Calculated properties

MgCd2ZnTeS3 (Cm); HSE03 (remark: doubtful: it includes the strain energy of another functional's geometry); mixing enthalpy with respect to P-42m MgCd<sub>2</sub>ZnTe<sub>4</sub> and P-42m MgCd<sub>2</sub>ZnS<sub>4</sub>: 39.77 meV/atom